* Si(100)-(2×1), with one OH and one H on each dimer, and every OH on the same side of the row, Sn atom (in Cl3Sn; bonded to 3 Cl, and to Si of the surface) of reacted SnCl4 (split into Cl3Sn (on Si) and Cl (on Si)), coverage 0.85 per nm²: r2SCAN on r2SCAN+rVV10 geometries (remark: the surface is metastable, as it has a lower form; other products may be lower; less sure, as electrons probably drifted into a level that the hole pulls down) Q_Bader of Sn (final state, incl. core-hole charge) 1.50 e, ΔN_Bader of the adsorbate (core-hole state minus ground state, overestimates charge transfer) 0.51
* WC (#187), vacancy-assisted Sn migration, on the W sublattice, in a pair with one W vacancy: r2SCAN Bader atomic charge of tin in the transition-state configuration 1.51 e, Sn magnetic moment at the saddle point 0 μ_B, defect relaxation volume in the saddle-point configuration 5.2 Å3, nearest tin-carbon distance at the transition state 2.27 Å, nearest tin-tungsten distance at the transition state 2.83 Å
* HfB2 (#191), interstitial Sn diffusion: r2SCAN Bader atomic charge of tin in the transition-state configuration -0.01 e, Sn magnetic moment at the saddle point 0 μ_B, defect relaxation volume in the saddle-point configuration 35.8 Å3, nearest tin-boron distance at the transition state 2.35 Å, nearest tin-hafnium distance at the transition state 2.58 Å
* TaN (P-62m), Sn migration by the vacancy mechanism, on Ta's site, paired with a vacancy of Ta: r2SCAN Bader atomic charge of tin in the transition-state configuration 0.45 e, Sn magnetic moment at the saddle point 0 μ_B, defect relaxation volume in the saddle-point configuration 4.4 Å3, nearest tin-nitrogen distance at the transition state 2.14 Å, nearest tin-tantalum distance at the transition state 2.64 Å
* GaAs, (Sn_Ga–Cu_Ga) defect complex, charge -1, atom: Sn with 4 As at 2.58 to 2.61 Å, part of the defect: r2SCAN Sn Bader charge q (ground state) 0.79 e
* RhAl (Pm-3m), Sn migration by the vacancy mechanism, on Al's site, paired with a vacancy of Al: r2SCAN Bader atomic charge of tin in the transition-state configuration 0.92 e, Sn magnetic moment at the saddle point 0 μ_B, defect relaxation volume in the saddle-point configuration 8.8 Å3, nearest tin-rhodium distance at the transition state 2.41 Å
* monoclinic HfO2 (#14), (Sn_Hf–Sc_Hf) defect complex, charge -1, atom: Sn with 7 O at 2.03 to 2.41 Å, part of the defect: r2SCAN Sn Bader charge q (ground state) 2.56 e
* Sn interstitial in a-Ta2O5, +2 charge state, average over supercells: r2SCAN (remark: a learned potential made the glass) QTAIM charge of Sn at the start of migration 1.53 e, M_tot (initial state of migration) 0.0 μ_B, nearest-neighbor distance of Sn in the initial state of migration 2.13 Å, deformation energy of the glass, initial site of the hop 1.65 eV
* IrO2 (#136), vacancy-assisted Sn migration, on the Ir sublattice, in a pair with one Ir vacancy: r2SCAN (remark: a structure wasn't relaxed in its final electronic state) Bader charge on Sn in the most stable configuration 2.61 e, Sn magnetic moment in the lowest-energy configuration 0 μ_B, relaxation volume Ω_rel of the lowest-energy state 0.6 Å3, closest Sn-O contact in the lowest-energy structure 2.01 Å
* SnCu3 (#59), D0_a, a longest, c intermediate, b shortest: r2SCAN Bader atomic charge on Sn, site with 12 Cu neighbours 0.27 e, net Bader atomic charge of Cu, site with 8 Cu plus 4 Sn nearest neighbors -0.09 e